Simulation summary

compound  case  method  min. d(C–Ti), adsorbate C to surface Ti [Å]  min. d(Ga–N), adsorbate Ga to surface N [Å]  largest change in d(Ga–C) from the free to the adsorbed molecule [Å]
trimethylgallium molecule adsorbed on the bare (100) surface of TiN  coverage 0.86 per nm², intact  r2SCAN+rVV10  2.67  2.07  0.062